We ran LAK on a two-dimensional structure of O3-nickel dioxide (N = 3 layers) and found that its conduction-band effective mass is 0.83 m₀.
When LiZrPtGa (F-43m) is calculated with PBEsol, the conduction-band effective mass is 1.92 m₀.
When monoclinic lithium platinate (Li2PtO3) (C2/m) is calculated with r²SCAN, the conduction-band effective mass is 1.27 m₀.
When Sb2OS2 (Cmc21) is calculated with HSE06, the conduction-band effective mass is 0.29 m₀.
We ran PBEsol on Rb2Cd2OSe2 (C2/m) and found that its conduction-band effective mass is 0.19 m₀.
We ran rVV10 on monoclinic Te4Bi3AsCl4 (Cm) and found that its conduction-band effective mass is 0.26 m₀.
We ran TASK on triclinic MgGa2Se2Te2 (P1) (remark: doubtful) and found that its conduction-band effective mass is 0.46 m₀.
When orthorhombic SrCaZr2O6 (Pmn21) is calculated with MS0, the conduction-band effective mass is 0.83 m₀.
We ran MS1 on tetragonal In4SiCS2 (I-42m) and found that its conduction-band effective mass is 0.08 m₀.
When monoclinic Cs2Ga2P2O (C2/m) is calculated with PBEsol, the conduction-band effective mass is 0.31 m₀.
When Pb2Cl5F (I4mm) is calculated with MGGAC, the conduction-band effective mass is 0.43 m₀.
We ran r²SCAN on monoclinic TlCuBiCl6 (C2) (remark: doubtful) and found that its conduction-band effective mass is 1.93 m₀.
We ran PBEsol on monoclinic NaAgBi2W4O16 (Cm) (remark: doubtful) and found that its conduction-band effective mass is 1.43 m₀.
When chalcopyrite cadmium silicon phosphide is calculated with vdW-DF-cx, the conduction-band effective mass is 0.34 m₀.
When tetragonal magnesium molybdate (MgMoO4) (P4/nbm) is calculated with LDA, the conduction-band effective mass is 1.18 m₀.
We ran r²SCAN on tetragonal Ag2GaBO4 (I-4) and found that its conduction-band effective mass is 0.31 m₀.
When orthorhombic Ag2SiSSe2 (Cmc21) is calculated with r²SCAN, the conduction-band effective mass is 0.19 m₀.
When Mg2Ag4SnGeSe8 (C2) is calculated with r²SCAN, the conduction-band effective mass is 0.13 m₀.
When monoclinic Sr2LaTaO6 (C2/m) is calculated with WC, the conduction-band effective mass is 0.74 m₀.
We ran HSEsol+SOC on tetragonal FrCdP (P4/nmm) and found that its conduction-band effective mass is 0.10 m₀.
We ran LDA on a two-dimensional structure of orthorhombic Sn2ZnO3 (Pmn21) (N = 2 layers) and found that its conduction-band effective mass is 0.58 m₀.
We ran EV93 on tetragonal Ca4Bi2O (I4/mmm) and found that its conduction-band effective mass is 0.22 m₀.
When orthorhombic RbKPtTe2 (Imm2) is calculated with HISS (remark: doubtful), the conduction-band effective mass is 0.40 m₀.
When monoclinic Sr4MgZnSbAs3 (Cm) is calculated with PBEsol, the conduction-band effective mass is 0.12 m₀.